According to the RPA on formation and cohesion (on PBEsol's orbitals), intermetallic Na2MgSn in F-43m, no. 216 (remark: from white Sn) has a formation energy from exact exchange plus RPA correlation (EXX+RPA) of -0.26 eV/atom.
According to r²SCAN+rVV10, Ge1 Li1 Na1 S3 in Cm, no. 8 has an atomic volume of 23 Å^3/atom.